Calculated properties

rorisite (CaFCl), (100) plane strained biaxially by +3.6% by AM05 (remark: doubtful) → hole mass (harmonic mean over directions) 1.481 m_e